formula  symmetry  system  functional  theoretical band gap [eV]
ordered Sn0.1Si0.4Ge0.5  #160  -  r2SCAN meta-GGA  0.2
CaAg2  #12  -  HSE06 hybrid DFT  0.0
ordered Ga0.4Sc0.4Al0.2N  #160  at a pressure of 9 GPa  GW (G₀W₀@HSE06)  1.9
CoSi  #71  shear strain of +1.12% between the [010] and [001] directions  HISS  0.0
NaC2O2  C2/m  -  DD-RSH-CAM  5.4
NbNiAs  #189  -  HSE06 hybrid DFT  0.0
Ga4SiGeSe2  I-4  -  r2SCAN meta-GGA  1.2
CuC4N2H4Cl2  #12  at a pressure of 3 GPa  HSE06+D3(BJ)  2.7
ordered Al0.8Ga0.2P0.2As0.8  #160  -  HSE12  2.2
Mg5InGa  #123  -  HSE06 hybrid DFT  0.0
Ba2ScAgO4  #123  -  HSE06 hybrid DFT  3.2
La4Ga2O  #139  -  r2SCAN meta-GGA  0.0